DFT (PBEsol) predicts that the neutral point defect Rh_Pb (8-fold site) in rhombohedral rhodium lead selenide (Rh3Pb2Se2) [R-3m, No. 166] (28-atom cell) has a density of states within about 0.4 eV of the Fermi level of 0.664 states/eV per atom.

DFT (PBE) predicts that the (010) surface of orthorhombic hafnium vanadium silicide (HfVSi4) [Amm2, No. 38] (3.6 Å film) has a surface energy of 1.90 J/m2.

PBE+D3 gives a two-dimensional (2D) nanosheet of monoclinic Sb4SeS5 [Cm, No. 8] (1 layer) a cleavage energy of 0.34 J/m2.

optB88-vdW gives a two-dimensional (2D) nanosheet of 1T-PtSSe (2 layers) (remark: doubtful) an electron affinity of 5.34 eV.

DFT (LDA) predicts that the point defect In_Pb in rhombohedral lead tin sulfide (PbSnS3) [R3m, No. 160] (under +0.8% of biaxial strain in the (0001) plane (on the ordered crystal's own axes), 25% In) has a density of states within about 0.4 eV of the Fermi level of 0.244 states/eV per atom.

DFT (PBE) predicts that a neutral Ge vacancy in RuNiGeSi [P21] (32-atom cell, from the pure elements) (remark: doubtful: it includes the strain energy of another functional's geometry) has a defect formation energy of 1.66 eV.

MACE-MPA-0 (machine-learned potential) gives cubic manganese cobalt aluminum silicide (MnCoAlSi) [F-43m, No. 216] a bulk modulus of 184 GPa.

WC gives a theta-alumina(100) slab (5.8 Å film) (remark: doubtful: it includes the strain energy of another functional's geometry) a surface energy of 0.97 J/m2. In experiments on Al2O3 (phase not stated), the mean surface energy is 0.905 J/m² (face).